In₂PBi [I-42d, No. 122] by DFT (r2SCAN) → mean atomic volume 31 Å3/atom
Ru₃Cr [P6₃/mmc, No. 194] by hybrid DFT (HSE06) → mean atomic volume 13 Å3/atom
CoIr₆Ru₅ [Immm, No. 71] by DFT (PBEsol) → mean atomic volume 13 Å3/atom
Zr3Mn2Zn [P4/mmm] by PET-OMat-S (machine-learned potential) → mean atomic volume 17 Å3/atom
Bi₄InAl₃Rb₄H₄ [P3m1, No. 156] by MACE-MPA-0 (machine-learned potential) → mean atomic volume 30 Å3/atom
MgFeF4 [C2/c] by PET-OMat-S (machine-learned potential) → mean atomic volume 12 Å3/atom
Sc4Bi4Te3Se [I4mm] by DFT (r2SCAN) → mean atomic volume 27 Å3/atom
Ga₂Mn₂Si [P-3m1, No. 164] by DFT (PBEsol) → mean atomic volume 14 Å3/atom